First-principles data

amorphous phase of In-Ga-Zn-O with 3:2:1 cation stoichiometry, In atom (neighbours O at 2.15, 2.19, 2.21 and 2.24 Å; nearest metal Ga at 3.12 Å; 2.0 Å from the defect) with the most spin in its sphere at an O vacancy holding one H (charge 0; as H on metal; the missing O was bonded to 1 In, 1 Ga and 1 Zn; nearest metals Ga at 1.9 Å, In at 2.0 Å, Zn at 2.3 Å, In at 2.8 Å and Ga at 3.0 Å)
functional: HSE06 on r2SCAN geometries
remark: not checked against measurements; a learned potential made the glass; it may ionize in a larger cell; this method's Ga and In couplings were 30 to 70% too small in two measured radicals; the isotropic part lacks core polarization; this form is never the stable one in HSE06
isotropic hyperfine constant A_iso of ¹¹⁵In: 4991 MHz
smallest-magnitude principal value of the ¹¹⁵In hyperfine tensor: 4911 MHz
¹¹⁵In hyperfine interaction along the principal axis of second-strongest coupling: 4913 MHz
¹¹⁵In hyperfine coupling tensor principal component (largest in magnitude): 5147 MHz

InGaZnO4 in a low-density amorphous state at 4.75 g/cm³, In atom (neighbours O at 2.05, 2.07, 2.10, 2.18 and 2.28 Å; nearest metal Zn at 3.00 Å; 3.04 Å from the defect) at interstitial H (charge 0; as H on metal; nearest metals Zn at 1.7 Å, In at 2.6 Å, In at 2.8 Å, In at 3.0 Å and Ga at 3.2 Å)
functional: DFT-r2SCAN
remark: a learned potential made the glass; the structure isn't a minimum in HSE06; this method's Ga and In couplings were 30 to 70% too small in two measured radicals; the isotropic part lacks core polarization; this form is never the stable one in HSE06
isotropic hyperfine constant A_iso of ¹¹⁵In: -24.0 MHz
smallest-magnitude principal value of the ¹¹⁵In hyperfine tensor: -23.1 MHz
¹¹⁵In hyperfine interaction along the principal axis of second-strongest coupling: -23.6 MHz
¹¹⁵In hyperfine coupling tensor principal component (largest in magnitude): -25.3 MHz